Crystal & Symmetry & Case & Method & Result \\
\hline
1T-MnSe$_2$ & - & ε$_{biax}$ = +1.5% in the (0001) plane & rVV10 & lowest zone-centre optic mode frequency (negative when imaginary) 133.0 1/cm \\
KLi$_2$F$_3$ & Immm & ε$_{biax}$ = +1.6% in the (010) plane & PET-MAD-S 1.6 (machine-learned potential) & lowest zone-centre optic mode frequency (negative when imaginary) 125.7 1/cm \\
Sr3AsBr3 & Pm-3m, no. 221 & keeping the Sr3SbBr3 lattice & PBEsol & lowest zone-centre optic mode frequency (negative when imaginary) 36.56 1/cm \\
Nb$_2$ZnC & P6$_3$/mmc & ε$_{biax}$ = +2% in the (10-10) plane & PET-OMat-S (machine-learned potential) & lowest zone-centre optic mode frequency (negative when imaginary) 52.63 1/cm \\
YSeO$_3$F & P2$_1$/m & under uniaxial strain of +1.5% in the [100] direction & r2SCAN+D3(BJ)-ATM & lowest zone-centre optic mode frequency (negative when imaginary) 48.59 1/cm; average high-frequency dielectric constant 2.825; direction-averaged n(0) 1.681 \\
MoB3 & R-3m & +1.6% biaxial strain in the (0001) plane & r2SCAN & lowest zone-centre optic mode frequency (negative when imaginary) 244.8 1/cm \\
Sr$_2$Ag$_3$In & Cm & P = 2 GPa & PET-MAD-S 1.6 (machine-learned potential) & lowest zone-centre optic mode frequency (negative when imaginary) 62.15 1/cm \\
TiTaHfAl5 & P4/mmm & - & HSE06 & lowest zone-centre optic mode frequency (negative when imaginary) 113.2 1/cm \\
R-phase BiFeO$_3$ & - & ε$_{biax}$ = -2% in the (0001) plane & r2SCAN & lowest zone-centre optic mode frequency (negative when imaginary) 88.95 1/cm \\
Ti$_2$WCu & P4/mmm & - & PET-OMat-S (machine-learned potential) & lowest zone-centre optic mode frequency (negative when imaginary) 135.7 1/cm \\
Au$_3$In & Pm-3m & - & SG4 & lowest zone-centre optic mode frequency (negative when imaginary) 59.20 1/cm \\
In$_3$GaSe$_3$S & Cm & P = 2 GPa & PET-MAD-S 1.6+D3(BJ) (machine-learned potential) & lowest zone-centre optic mode frequency (negative when imaginary) 42.23 1/cm \\